Simulation summary

Task: estimate the r2SCAN+rVV10 result for Cr2SSe2 [#11].
Answer: largest atomic moment 2.89 μB, magnetisation 0.00 T and lead of parallel spins over the best other order -13 meV per magnetic atom

Task: estimate the HSE06 result for BaBiNbO6Pd [#146].
Answer: largest atomic moment 1.34 μB, magnetisation 0.00 T and lead of parallel spins over the best other order -25 meV per magnetic atom

Q: What does r²SCAN give for Li2Co2Pt5Ga3 [P4/nmm] (remark: the magnetic order is undecided)?
A: The largest atomic moment is 2.00 μB, the magnetisation is 0.26 T, the size of the spin polarisation at Fermi level is 9 % and the lead of parallel spins over the best other order is 2.7 meV per magnetic atom.

Q: What does r2SCAN+rVV10 give for Ge2MoS7 [#12]?
A: The largest atomic moment is 0.36 μB, the magnetisation is 0.00 T and the lead of parallel spins over the best other order is -2 meV per magnetic atom.

Task: estimate the r²SCAN result for Al2LaV [#51].
Answer: largest atomic moment 1.61 μB, magnetisation 0.03 T and size of the spin polarisation at Fermi level 11 %

Q: What does r2SCAN+rVV10 give for cobalt ditelluride [#61]?
A: The largest atomic moment is 1.14 μB, the magnetisation is 0.18 T, the size of the spin polarisation at Fermi level is 100 % and the lead of parallel spins over the best other order is 32 meV per magnetic atom.

Q: What does r2SCAN+rVV10 give for Fe2Ni2PdAs4 [Cm]?
A: The largest atomic moment is 3.00 μB and the size of the spin polarisation at Fermi level is 18 %.

Q: What does r²SCAN give for Al2IrO6 [#162]?
A: The largest atomic moment is 0.87 μB, the magnetisation is 0.00 T and the lead of parallel spins over the best other order is -107 meV per magnetic atom.

Task: estimate the r²SCAN result for Ca3Ru [#166] (remark: the magnetic order is undecided).
Answer: largest atomic moment 0.09 μB, magnetisation 0.03 T and size of the spin polarisation at Fermi level 9 %

Q: What does HSE06 give for BaNaO6OsRe [#216]?
A: The largest atomic moment is 1.19 μB and the magnetisation is 0.00 T.

Task: estimate the r2SCAN+U result for FeO3Rh [#194].
Answer: largest atomic moment 3.73 μB, magnetisation 0.00 T and lead of parallel spins over the best other order -264 meV per magnetic atom

Q: What does r2SCAN+U give for CrTaO4 [I41md]?
A: The largest atomic moment is 2.44 μB, the magnetisation is 0.00 T and the lead of parallel spins over the best other order is -0.7 meV per magnetic atom.